First-principles data

compound & space group & theory & resistivity at 300 K of a square wire 8 nm wide [μΩ cm] \\
\hline
YAg$_{2}$ & #139 & DFT (PBEsol) & 25.1 \\
KAu2Zn3 & P6/mmm & DFT (PBEsol) & 12.4 \\
BaAgSn$_{3}$ & #107 & DFT (PBEsol) & 30.0 \\
Sc$_{2}$OsAg$_{2}$ & #139 & DFT (PBEsol) & 16.8 \\
Li$_{3}$Ni$_{2}$Si$_{2}$ & #166 & DFT (PBEsol) & 17.2 \\
Ti3SnC2 & P-3m1 & DFT (PBEsol) & 26.0 \\
CaMgPd2 & P4/mmm & DFT (PBEsol) & 13.5 \\
BiThTe & #129 & DFT (PBEsol) & 30.0 \\
Mg$_{2}$PdPt$_{4}$Zn$_{3}$ & #47 & DFT (PBEsol) & 12.0 \\
LaB$_{6}$ (lanthanum hexaboride) & #221 & DFT (PBEsol) & 29.4 \\
BaZnSn$_{3}$ & #107 & DFT (PBEsol) & 23.8 \\
Zr$_{4}$C$_{3}$Se & #166 & DFT (PBEsol) & 38.3 \\
MgCu2-type BaPt$_{2}$ & - & DFT (PBEsol) & 50.4 \\
RaRu$_{2}$B$_{2}$ & #139 & DFT (PBEsol) & 116.4 \\
LaCu$_{2}$Si$_{2}$ & #139 & DFT (PBEsol) & 28.6 \\
PdPtTe$_{2}$ & #160 & DFT (PBEsol) & 23.9 \\
TcRh$_{4}$ & #166 & DFT (PBEsol) & 10.9 \\
TcRhGa$_{2}$ & #225 & DFT (PBEsol) & 30.5 \\
GaHf$_{2}$GeTe$_{2}$ & #115 & DFT (PBEsol) & 43.5 \\
RhAuBi$_{4}$ & #123 & DFT (PBEsol) & 27.7 \\
PaCoRuSi2 & I-4m2 & DFT (PBEsol) & 32.6 \\
MoCoNi2 & I4/mmm & DFT (PBEsol) & 28.6 \\
SrRh$_{2}$P$_{2}$ & #139 & DFT (PBEsol) & 46.3 \\
RbSrAu$_{2}$Sb$_{2}$ & #164 & DFT (PBEsol) & 27.2 \\
Pt$_{2}$Al$_{3}$ & #164 & DFT (PBEsol) & 20.9 \\
D022 tantalum trialuminide & - & DFT (PBEsol) & 69.1 \\
LiRhPtAl & #216 & DFT (PBEsol) & 15.1 \\
ζ-Ti$_{4}$N$_{3}$ & - & DFT (PBEsol) & 57.5 \\
YbCu$_{2}$Si$_{2}$ & #139 & DFT (PBEsol) & 16.0 \\
Sc$_{2}$PCl$_{2}$ & #164 & DFT (PBEsol) & 29.2 \\
RaPtSb & #187 & DFT (PBEsol) & 54.0 \\
YCoGa$_{5}$ & #123 & DFT (PBEsol) & 23.7 \\